surface reaction SiHI_ads → SiI_ads + H_ads on single-crystal Mo(321) by rev-vdW-DF2 (remark: not checked against measurements) => reaction energy (each species adsorbed separately) -0.46 eV
SiH3N(CH3)2* → SiH2N(CH3)2* + H* on the Si-terminated (10-11) surface of hexagonal MoSi2 by rev-vdW-DF2 (remark: not checked against measurements; the surface itself rearranges) => reaction energy (each species adsorbed separately) -1.31 eV
NiAl(110) with 6.5 Cl per nm² on its terrace, etch step *AlCl + *Cl → AlCl2(g) (the Al is an adatom, and takes Cl from the terrace), 0.92 nm² cell by r2SCAN+rVV10 (remark: not checked against measurements; the open-shell product is less sure) => reaction energy (to the separated products) 3.01 eV, desorption energy of the gaseous product 3.14 eV, desorption energy of the gaseous product (from its lowest adsorbed form found) 3.54 eV
clean ruthenium (0001) surface, reaction Ru(tmm)(CO)3 → C7H5O3Ru* + H* (by C-H scission; Ru(tmm)(CO)3 = tricarbonyl(trimethylenemethane)ruthenium) at a full inhibitor layer of HCOOH (bound by HCOOH → CHO2* + ½ H2; 7.6 per nm²), less one molecule per cell,, 1.57 nm² cell by optB88-vdW//r2SCAN+rVV10 (remark: not checked against measurements; the inhibitors move aside, over an unknown barrier) => reaction energy (from the separated reactants to the adsorbed products) 0.96 eV
methylated amorphous SiO2 (a model of SiOCH), with 2.8 Si-CH3 and 1.4 OH per nm², carrying the product of O-H* + Ru(PhEt)(Et-chd) → O-Ru(PhEt)(Et-chd·H)*, reaction Ru(PhEt)(Et-chd·H)* + H2 → RuH(PhEt)(Et-chd·H)* + H* (with that H on an atom that held the fragment), 1.45 nm² cell by ωB97M-V//r2SCAN+rVV10 (remark: not checked against measurements; a product has no bond to the surface, and might desorb; one patch of a glass that a learned potential made; other bonds change too; the slab may have a lower form) => reaction energy (from the separated reactants to the adsorbed products) -0.67 eV
β-Si3N4(0001) surface with 6.0 Cl atoms and 6.0 NH groups per nm², reaction Cl* + aniline → NHPh* + HCl, 1.50 nm² cell by ωB97M-V//r2SCAN+rVV10 (remark: not checked against measurements) => reaction energy (from the separated reactants to the adsorbed products) -0.01 eV, reaction energy (from the separated reactants to the separated products) 0.28 eV, reaction energy (from the separated reactants to the separated products, with the surface annealed) 0.15 eV, desorption energy of the gaseous product 0.30 eV
SiFN(CH3)2(ads) → SiN(CH3)2(ads) + F(ads) on Si-terminated NbSi2(10-12) by optB88-vdW//rev-vdW-DF2 (remark: not checked against measurements) => reaction energy (each species adsorbed separately) 0.10 eV
decomposition of adsorbed IrCl to Ir and Cl adatoms on Ir(111) precovered with 16.5 × 10¹⁴ Si atoms/cm², 1.03 nm² cell by optB88-vdW//rev-vdW-DF2 (remark: this method puts whole depositions too far uphill; the surface itself rearranges; the layer rearranges into a lower form than its reference; an adsorbed state may be short-lived; the layer has a lower arrangement that the search missed; the layer is metastable) => reaction energy (each species adsorbed separately) -0.57 eV
a-SiCN:H (39 at.% H, Si36N22C28H54), reaction Si-H + H2S → Si-SH + H2 of one molecule with one Si-H bond, mean over 3 typical bonds by rev-vdW-DF2 on r2SCAN+rVV10 geometries (remark: the same calculation in r2SCAN+rVV10 missed its lab check on reaction energies; the glass is a bond-switching model) => reaction energy (from the free gas and the empty glass, with the by-product removed to the gas, negative if favourable) -0.36 eV
CH4* → CH3* + H* on Rh(111) at a CH3 precoverage of 6.0 nm⁻², 1.01 nm² cell by rev-vdW-DF2 (remark: not checked against measurements; the search may have missed a lower arrangement of the layer) => reaction energy (each species adsorbed separately) 0.19 eV
OH-terminated amorphous HfO2 (6.7 OH nm⁻²), reaction OH* + CF3C2H4SH → C3H4F3S* + H2O, 1.19 nm² cell by HSE06-D3(BJ)//r2SCAN+rVV10 (remark: not checked against measurements; one patch of a glass that a learned potential made) => reaction energy (from the separated reactants to the adsorbed products) -1.02 eV, reaction energy (from the separated reactants to the separated products) 0.48 eV, desorption energy of the gaseous product 1.50 eV
OH-terminated amorphous Al2O3 (7.2 OH nm⁻²), reaction [C5H9O2]* + MoO2Cl2 → Cl* + [C5H9O2]MoO2Cl* at a full inhibitor layer of pivalic acid (bound by tBuCOOH + OH* → C5H9O2* + H2O; 3.6 per nm²), 1.11 nm² cell by r2SCAN+rVV10 (remark: not checked against measurements; one patch of a glass that a learned potential made; the slab has a lower form) => reaction energy (from the separated reactants to the adsorbed products) 0.73 eV
the reaction COH* → CO* + H* on Al-terminated RuAl(100) by r2SCAN+rVV10//rev-vdW-DF2 (remark: not checked against measurements) => reaction energy (each species adsorbed separately) -0.85 eV
H/Si(001)-(2×1) with one subsurface Sn atom under the active site, reaction H* + H* → H2(g) (recombinative desorption) at the two atoms of one dimer (Si-H and Si-H), 2.36 nm² cell by RPBE//r2SCAN+rVV10 (remark: not checked against measurements) => reaction energy (to the separated products) 1.74 eV, reaction energy (to the adsorbed products, before desorption) 1.76 eV, desorption energy of the gaseous product -0.01 eV
OH-terminated amorphous Ta2O5 (4.7 OH nm⁻²), reaction [C2H3O2]* + Ru(tmm)(CO)3 → [C2H3O2]Ru(tmm)(CO)2* + CO (Ru(tmm)(CO)3 = tricarbonyl(trimethylenemethane)ruthenium) at a full inhibitor layer of acetic acid (bound by AcOH + OH* → C2H3O2* + H2O; 3.9 per nm²), 1.27 nm² cell by ωB97M-V//r2SCAN+rVV10 (remark: not checked against measurements; one patch of a glass that a learned potential made; the slab has a lower form) => reaction energy (from the separated reactants to the adsorbed products) 0.16 eV, reaction energy (from the separated reactants to the separated products) 0.51 eV
SiH3Cl* → SiH3* + Cl* on Si-terminated C54-TiSi2(111) (8.8 preadsorbed Si/nm²), 1.36 nm² cell by rev-vdW-DF2 (remark: not checked against measurements) => reaction energy (each species adsorbed separately) -0.47 eV
SiHF3(ads) → SiF3(ads) + H(ads) on Si-terminated Mo3Si(110) by rev-vdW-DF2 (remark: not checked against measurements) => reaction energy (each species adsorbed separately) 0.00 eV
surface step Zn(C2H5)(acac)* → Zn(C2H5)* + acac* on the Cu(111) surface, acac: acetylacetonate by rev-vdW-DF2 (remark: this method puts whole depositions too far uphill) => reaction energy (each species adsorbed separately) 0.29 eV
reaction CH3CH2OH* + Cl* → CH3CH2O* + HCl* on the W(110) surface by r2SCAN+rVV10//rev-vdW-DF2 (remark: not checked against measurements) => reaction energy (each species adsorbed separately) 0.92 eV